First-principles data

crystal & space group & case & functional & result \\
\hline
zinc antimonite (ZnSb$_2$O$_4$) & P4$_2$/mbc, tetragonal & F atom occupying an O lattice site, Wyckoff site 8h, x = 0.14, y = 0.4, z = 0, growth conditions giving the lowest defect formation energy & r2SCAN with HSE06 band edges & defect formation energy at mid-gap -0.16 eV \\
(10-1)-oriented Ba$_2$InSn surface & P2$_1$/m, monoclinic & 2 Ba termination above InSn & r²SCAN & vertical relaxation of surface barium (negative towards the centre of the slab) -0.03 Å \\